According to r2SCAN+rVV10, ZrTiTe4 (P2/m) has a Zr 4d orbital occupancy per atom of 2.9, a Ti 3d orbital occupancy per atom of 2.8, a centre of gravity of the occupied Ti 3d states with respect to the Fermi energy of -2.39 eV, a Te 5s orbital occupancy per atom of 1.8, a centre of gravity of the occupied Te 5s states with respect to the Fermi energy of -11.16 eV and a Te 5p orbital occupancy per atom of 4.4.

At the r2SCAN level, FeNiAl2 (P4/mmm) shows a Fe 3d orbital occupancy per atom of 7.1, a centre of gravity of the occupied Fe 3d states with respect to the Fermi energy of -1.44 eV, a Ni 3d orbital occupancy per atom of 8.9, a centre of gravity of the occupied Ni 3d states with respect to the Fermi energy of -2.25 eV, an Al 3p orbital occupancy per atom of 2.4 and a centre of gravity of the occupied Al 3p states with respect to the Fermi energy of -4.10 eV.

According to r2SCAN+rVV10, C12H21ClN2O (P-1) has a C 2p orbital occupancy per atom of 2.9, an occupied C 2p band centre relative to the VBM of -4.99 eV, a H 1s orbital occupancy per atom of 0.6, an occupied H 1s band centre relative to the VBM of -5.65 eV, an O 2p orbital occupancy per atom of 5.0 and an occupied O 2p band centre relative to the VBM of -4.61 eV.

According to r2SCAN, Sr2RhPtIn4 (Amm2) has a Rh 4d orbital occupancy per atom of 8.6, a centre of gravity of the occupied Rh 4d states with respect to the Fermi energy of -1.96 eV, a Pt 5d orbital occupancy per atom of 9.2, a centre of gravity of the occupied Pt 5d states with respect to the Fermi energy of -3.21 eV, an In 5s orbital occupancy per atom of 1.2 and a centre of gravity of the occupied In 5s states with respect to the Fermi energy of -5.64 eV.

According to r2SCAN+rVV10, C4H7BF2N2O2 (P21/c) has a C 2p orbital occupancy per atom of 2.7, an occupied C 2p band centre relative to the VBM of -5.02 eV, a H 1s orbital occupancy per atom of 0.7, an occupied H 1s band centre relative to the VBM of -4.89 eV, a B 2p orbital occupancy per atom of 0.9 and an occupied B 2p band centre relative to the VBM of -6.80 eV.

According to r2SCAN+rVV10, CsZnIn2Br5 (I4/mcm) has a Cs 5p orbital occupancy per atom of 6.0, an occupied Cs 5p band centre relative to the VBM of -7.42 eV, a Zn 3d orbital occupancy per atom of 10, an occupied Zn 3d band centre relative to the VBM of -6.66 eV, an In 5s orbital occupancy per atom of 1.9 and an occupied In 5s band centre relative to the VBM of -2.40 eV.

At the r2SCAN level, PdCu14As (Amm2) shows an As 4p orbital occupancy per atom of 3.9 and a centre of gravity of the occupied As 4p states with respect to the Fermi energy of -5.08 eV.

At the r2SCAN level, Ti2Rh2In3 (R-3m) shows an In 5p orbital occupancy per atom of 2.3 and a centre of gravity of the occupied In 5p states with respect to the Fermi energy of -3.47 eV.

According to r2SCAN, Y6GaSn2 (P-62m) has an Y 4d orbital occupancy per atom of 2.0, a centre of gravity of the occupied Y 4d states with respect to the Fermi energy of -1.43 eV, a Ga 4s orbital occupancy per atom of 1.2, a centre of gravity of the occupied Ga 4s states with respect to the Fermi energy of -6.20 eV, a Ga 4p orbital occupancy per atom of 2.7 and a centre of gravity of the occupied Ga 4p states with respect to the Fermi energy of -1.46 eV.

According to r2SCAN, Cu4AuGa2 (Immm) has a Ga 4p orbital occupancy per atom of 2.5 and a centre of gravity of the occupied Ga 4p states with respect to the Fermi energy of -4.06 eV.

At the r2SCAN level, La2PtZn5 (Cmcm) shows a Zn 3d orbital occupancy per atom of 10 and a centre of gravity of the occupied Zn 3d states with respect to the Fermi energy of -7.36 eV.

According to r2SCAN+rVV10, Y6ScSe8 (Fm-3m) has an Y 4d orbital occupancy per atom of 2.1, a Sc 3d orbital occupancy per atom of 1.7, a centre of gravity of the occupied Sc 3d states with respect to the Fermi energy of -3.41 eV, a Se 4p orbital occupancy per atom of 4.6 and a centre of gravity of the occupied Se 4p states with respect to the Fermi energy of -4.85 eV.